compound	space group	functional	result
Pb3CdS3Se	Pmmm	PET-OMAD-S (machine-learned potential)	G_VRH 25.31 GPa; VRH Young's modulus 66.51 GPa; Poisson's ratio (Voigt–Reuss–Hill average) 0.314; longitudinal acoustic velocity (polycrystalline average) 3.506 km/s; transverse elastic wave velocity in the polycrystal 1.827 km/s; Debye temperature from elastic wave velocities 208.4 K
Mo3Ru2Nb4	P-3m1	MACE-MPA-0 (machine-learned potential)	G_VRH 94.83 GPa; VRH Young's modulus 254.3 GPa; C11 389.1 GPa; C12 205.9 GPa; C13 210.0 GPa; C33 369.2 GPa
Hg4MgZnSe4Te2	C222	PBEsol	G_VRH 15.17 GPa; VRH Young's modulus 41.23 GPa; Γ-point frequency of the computational cell's topmost phonon branch 265.4 cm-1; enthalpy of mixing ΔH_mix from the I-4m2 end members Hg2ZnSe2Te and Hg2MgSe2Te -1.243 meV atom⁻¹; Poisson's ratio (Voigt–Reuss–Hill average) 0.359; longitudinal acoustic velocity (polycrystalline average) 3.137 km/s
Sn2SrTe3	P-3m1	MACE-MPA-0 (machine-learned potential)	G_VRH 19.57 GPa; VRH Young's modulus 49.66 GPa; C11 61.50 GPa; C12 19.17 GPa; C13 27.00 GPa; C33 52.89 GPa
MoAl5	P6322	PET-OMAD-S (machine-learned potential)	G_VRH 93.33 GPa; VRH Young's modulus 224.9 GPa; C11 235.6 GPa; C12 62.36 GPa; C13 68.67 GPa; C33 275.5 GPa
AlInPSb	P222_1	PET-OMAD-S (machine-learned potential)	G_VRH 26.40 GPa; VRH Young's modulus 68.66 GPa; Poisson's ratio (Voigt–Reuss–Hill average) 0.300; estimated Vickers hardness (empirical correlation) 3.987 GPa; longitudinal acoustic velocity (polycrystalline average) 4.512 km/s; transverse elastic wave velocity in the polycrystal 2.410 km/s
Mg2Hg3SeTe4	R3m	MACE-MPA-0 (machine-learned potential)	G_VRH 13.21 GPa; VRH Young's modulus 35.21 GPa; C11 59.20 GPa; C12 28.04 GPa; C13 20.62 GPa; C33 58.63 GPa
NbSi3CGe3	R3m	PET-OMat-S (machine-learned potential)	G_VRH 31.39 GPa; VRH Young's modulus 84.34 GPa; C11 155.2 GPa; C12 63.89 GPa; C13 61.29 GPa; C33 128.6 GPa
Na4GaI5	I4/m	MACE-MPA-0 (machine-learned potential)	G_VRH 7.74 GPa; VRH Young's modulus 19.99 GPa; Poisson's ratio (Voigt–Reuss–Hill average) 0.291; longitudinal acoustic velocity (polycrystalline average) 2.658 km/s; transverse elastic wave velocity in the polycrystal 1.442 km/s; Debye temperature from elastic wave velocities 145.7 K
SrPdH6	R-3m	MACE-MPA-0 (machine-learned potential)	G_VRH 23.48 GPa; VRH Young's modulus 59.10 GPa; C11 77.66 GPa; C12 27.66 GPa; C13 26.44 GPa; C33 55.27 GPa
BaLaPt2Zn2	P-3m1	PBEsol	G_VRH 14.99 GPa; VRH Young's modulus 41.95 GPa; C11 106.4 GPa; C12 86.08 GPa; C13 51.52 GPa; C33 70.59 GPa
ZrTeS4	P2/m	rVV10	G_VRH 22.21 GPa; VRH Young's modulus 55.31 GPa; Poisson's ratio (Voigt–Reuss–Hill average) 0.245
Ba4SbP	P4/mmm	MACE-MPA-0 (machine-learned potential)	G_VRH 10.60 GPa; VRH Young's modulus 28.49 GPa; C11 41.08 GPa; C12 26.33 GPa; C13 20.37 GPa; C33 58.38 GPa
MgCdSSe	P4/mmm	PET-MAD-S 1.6 (machine-learned potential)	G_VRH 38.54 GPa; VRH Young's modulus 98.12 GPa; C11 124.7 GPa; C12 47.11 GPa; C13 45.25 GPa; C33 123.6 GPa
Sn2InAu	P4mm	PET-OMAD-S (machine-learned potential)	G_VRH 5.87 GPa; VRH Young's modulus 17.07 GPa; C11 75.64 GPa; C12 59.15 GPa; C13 53.04 GPa; C33 69.44 GPa
Zn2CaO3	Immm	rigid-ion Morse (force field)	G_VRH 60.73 GPa; VRH Young's modulus 159.1 GPa; Poisson's ratio (Voigt–Reuss–Hill average) 0.310; longitudinal acoustic velocity (polycrystalline average) 6.365 km/s; transverse elastic wave velocity in the polycrystal 3.339 km/s; Debye temperature from elastic wave velocities 498.1 K
CsZn4P2As	P4/mmm	PBEsol	G_VRH 26.01 GPa; VRH Young's modulus 64.68 GPa; C11 107.8 GPa; C12 14.99 GPa; C13 21.51 GPa; C33 58.33 GPa
PtSrAs2	P2/m	PET-OMAD-S (machine-learned potential)	G_VRH 26.69 GPa; VRH Young's modulus 69.97 GPa; Poisson's ratio (Voigt–Reuss–Hill average) 0.311; longitudinal acoustic velocity (polycrystalline average) 3.540 km/s; transverse elastic wave velocity in the polycrystal 1.854 km/s; Debye temperature from elastic wave velocities 216.7 K
AlZnCuNi	F-43m	PET-OMat-S (machine-learned potential)	G_VRH 50.15 GPa; VRH Young's modulus 133.8 GPa; C11 157.1 GPa; C12 123.6 GPa; C44 100.1 GPa; Poisson's ratio (Voigt–Reuss–Hill average) 0.335
MgCaRb2Sb2	P-4m2	PET-OMAD-S (machine-learned potential)	G_VRH 11.54 GPa; VRH Young's modulus 29.06 GPa; C11 39.61 GPa; C12 9.41 GPa; C13 13.13 GPa; C33 30.88 GPa
Rb3FrBr4	Cmmm	PBEsol	G_VRH 6.39 GPa; VRH Young's modulus 16.54 GPa; Poisson's ratio (Voigt–Reuss–Hill average) 0.294; longitudinal acoustic velocity (polycrystalline average) 2.370 km/s; transverse elastic wave velocity in the polycrystal 1.280 km/s
VCdO3	Cmcm	HSE06	G_VRH 25.79 GPa; VRH Young's modulus 71.74 GPa; largest local magnetic moment (spin contribution) 0.787 Bohr magnetons; Poisson's ratio (Voigt–Reuss–Hill average) 0.391; longitudinal acoustic velocity (polycrystalline average) 5.744 km/s; transverse elastic wave velocity in the polycrystal 2.433 km/s
Sc4Te5S	P-1	PET-OMAD-S (machine-learned potential)	G_VRH 31.88 GPa; VRH Young's modulus 77.28 GPa; Γ-point frequency of the computational cell's topmost phonon branch 269.5 cm-1; enthalpy of mixing ΔH_mix from the C2/c end members Sc2S3 and Sc2Te3 18.7 meV atom⁻¹; Poisson's ratio (Voigt–Reuss–Hill average) 0.212; longitudinal acoustic velocity (polycrystalline average) 4.066 km/s
AlTiC	P4/nmm	PET-MAD-S 1.6 (machine-learned potential)	G_VRH 108.8 GPa; VRH Young's modulus 265.7 GPa; C11 305.4 GPa; C12 88.31 GPa; C13 100.4 GPa; C33 247.5 GPa
Na2Ga2Se3Te	C2	PET-OMat-S (machine-learned potential)	G_VRH 9.14 GPa; VRH Young's modulus 24.49 GPa; Poisson's ratio (Voigt–Reuss–Hill average) 0.340; longitudinal acoustic velocity (polycrystalline average) 3.114 km/s; transverse elastic wave velocity in the polycrystal 1.532 km/s; Debye temperature from elastic wave velocities 166.1 K
CuNiC4N4	Cmcm	PET-OMat-S+D3(BJ) (machine-learned potential)	G_VRH 23.43 GPa; VRH Young's modulus 60.82 GPa; Poisson's ratio (Voigt–Reuss–Hill average) 0.298
NbTaAu2Ag4Se8	P-4m2	PET-MAD-S 1.6 (machine-learned potential)	G_VRH 13.56 GPa; VRH Young's modulus 34.38 GPa; C11 33.11 GPa; C12 17.88 GPa; C13 10.97 GPa; C33 88.66 GPa
SnScTe	P4/nmm	PET-OMat-S (machine-learned potential)	G_VRH 31.93 GPa; VRH Young's modulus 80.41 GPa; C11 103.4 GPa; C12 45.82 GPa; C13 30.02 GPa; C33 87.21 GPa
Co6Lu2YCa3	Cmmm	PET-OMat-S (machine-learned potential)	G_VRH 28.91 GPa; VRH Young's modulus 70.88 GPa; Poisson's ratio (Voigt–Reuss–Hill average) 0.226; longitudinal acoustic velocity (polycrystalline average) 3.504 km/s; transverse elastic wave velocity in the polycrystal 2.084 km/s; Debye temperature from elastic wave velocities 257.6 K
RhAsSe	P2_13	PBEsol	G_VRH 89.37 GPa; VRH Young's modulus 224.3 GPa; C11 311.6 GPa; C12 72.92 GPa; C44 73.54 GPa
Zr2Ti2GeSi	P4mm	MACE-MPA-0 (machine-learned potential)	G_VRH 52.74 GPa; VRH Young's modulus 137.6 GPa; C11 144.9 GPa; C12 109.4 GPa; C13 71.97 GPa; C33 278.1 GPa
CsZnInCl6	P312	PBEsol	G_VRH 7.35 GPa; VRH Young's modulus 19.47 GPa; C11 35.93 GPa; C12 16.51 GPa; C13 11.81 GPa; C33 21.98 GPa